DFT results

[DFT-r2SCAN] tetragonal Mg3FePt12 [No. 123] (remark: metallic, and in good metals electrons carry most of the heat): Pugh's ductility index (B/G) = 2.43, longitudinal wave speed cL = 4.42 km/s, transverse sound velocity = 2.28 km/s, average speed of sound = 2.55 km/s, θ_Debye = 307 K, glass limit of κ_lat = 0.82 W/mK
[r2SCAN+U shifted to the HSE06 gap] trigonal Cr2UO6 [No. 162]: index of refraction at 589 nm for light polarized perpendicular to the c-axis = 2.55, nc(589 nm) = 2.62
[DFT-r2SCAN] Sc2MgNi2 [Immm]: L* (CIELAB colour) = 77, CIELAB a* (+ red, − green) = 3, CIELAB yellow-blue coordinate b* = 3, CIELAB chroma C* = 4
[DFT-r2SCAN] tetragonal PbPdF4 [No. 140]: ∂Eg/∂p = -22.5 meV/GPa, theoretical derivative of the band gap with respect to ln V = 1.69 eV, theoretical dE_g^dir/d ln V = -0.58 eV, bulk modulus = 75.0 GPa
[r2SCAN+rVV10] SbSeI [P21/m]: me*[010] = 0.17 m0, electron effective mass at 20° from [10−1] = 0.23 m0, electron effective mass at 22° from c* = 1.1 m0
[DFT-r2SCAN] trigonal K3Y(AsO4)2 [No. 164]: formation energy per atom = -2.22 eV atom⁻¹
[DFT-r2SCAN] monoclinic Y3Ni2Sn4 [No. 12]: ⟨ε2^inter⟩ (800–2500 nm) = 26
[DFT-r2SCAN] cubic K4Pa3SnO12 [No. 229]: electronic DOS at the Fermi energy = 0.71 per eV per atom